Calculated properties

Hf2O8SiW (space group Pm) | GGA-PBEsol | average volume per atom 10.9 A^3/atom
NbMo (space group Cmmm) | LAK | N(EF) 0.674 states/eV per atom | average vF 7.186 10⁵ m/s
cadmium dibromide, atomically thin sheet, in the CdCl2 lattice | GGA-PBEsol | hole conductivity effective mass (directional harmonic mean) 0.628 m₀
barium rhodium germanide (BaRh2Ge2) (space group I4/mmm) | GGA-PBEsol | formation energy per atom -0.77 eV/atom